DFT results

Crystal & Case & Method & Result \\
\hline
intermediate in the aqueous cleavage of the Si-N bond of Si(NH2)2F-NHSiH3 (a cluster model of silicon nitride) by F⁻ & 1 further explicit water, etchant at 1 mol/L, associative path; at this point: adduct & ωB97M-V/SMD//B3LYP-D4 & Wiberg index of the scissile Si–N bond to the leaving group 0.70; IAO-derived charge of the silicon center 1.83 e; IAO charge on the leaving N -1.19 e \\
first transition state in the aqueous cleavage of the Si-N bond of Si(NH2)3-NHSiH3 (a cluster model of silicon nitride) by HF2⁻ with NH4⁺ & 3 further explicit waters, etchant at 1 mol/L, its parts already together, associative path; at this point: Si-F forms & ωB97M-V/SMD//B3LYP-D4 & Wiberg index of the scissile Si–N bond to the leaving group 0.81; IAO-derived charge of the silicon center 1.75 e; IAO charge on the leaving N -1.18 e; WBI of the forming Si–F bond 0.13 \\
TS1 for Si–N bond cleavage in Si(NH$_2$)$_3$–NH$_2$ (silicon nitride cluster model) by NH$_2$O⁻ in water & 3 further explicit waters, etchant at 1 mol/L, associative path; at this point: Si-O forms & ωB97M-V/SMD//B3LYP-D4 & Wiberg index of the scissile Si–N bond to the leaving group 0.80; IAO-derived charge of the silicon center 1.71 e; IAO charge on the leaving N -1.04 e; WBI of the forming Si–O bond 0.14 \\
third intermediate in the aqueous cleavage of the Si-N bond of SiF3-N(SiH3)2 (a cluster model of silicon nitride) by water (helped by H2PO4⁻) & 3 further explicit waters, etchant at 1 mol/L, associative path; at this point: adduct & ωB97M-V/SMD//B3LYP-D4 & Wiberg index of the scissile Si–N bond to the leaving group 0.70; IAO-derived charge of the silicon center 1.94 e; IAO charge on the leaving N -1.33 e; Wiberg bond order of the new Si–O bond 0.71 \\
the second transition state in the aqueous cleavage of the Si-N bond of Si(OSiH3)3-NHSiH3 (a cluster model of silicon oxynitride) by HF & 3 further explicit waters, etchant at 1 mol/L, associative path; at this point: H transfer & ωB97M-V/SMD//B3LYP-D4 & Wiberg index of the scissile Si–N bond to the leaving group 0.64; IAO-derived charge of the silicon center 1.86 e; IAO charge on the leaving N -1.08 e \\
initial intermediate in the scission of the Si-N bond of Si(NHSiH$_3$)(NH$_2$)$_2$-NHSiH$_3$, a molecular model of silicon nitride, by HF(aq) & 3 further explicit waters, etchant at 1 mol/L, associative path; at this point: adduct & ωB97M-V/SMD//B3LYP-D4 & Wiberg index of the scissile Si–N bond to the leaving group 0.75; IAO-derived charge of the silicon center 1.76 e; IAO charge on the leaving N -1.18 e; Wiberg bond order of the new Si–F bond 0.45 \\
third intermediate in the aqueous cleavage of the Si-N bond of Si(NH2)2(OH)-NHSiH3 (a cluster model of silicon nitride) by water (helped by H2PO4⁻) & 3 further explicit waters, etchant at 1 mol/L, associative path; at this point: adduct & ωB97M-V/SMD//B3LYP-D4 & Wiberg index of the scissile Si–N bond to the leaving group 0.67; IAO-derived charge of the silicon center 1.75 e; IAO charge on the leaving N -1.19 e \\
second transition state for Si–N bond cleavage by aqueous F⁻ in the SiBN cluster model Si(NH$_2$)$_3$-NHBH$_2$ & 3 further explicit waters, etchant at 1 mol/L, associative path; at this point: Si-N breaks and H transfer & ωB97M-V/SMD//B3LYP-D4 & Wiberg index of the scissile Si–N bond to the leaving group 0.30; IAO-derived charge of the silicon center 1.77 e; IAO charge on the leaving N -0.87 e \\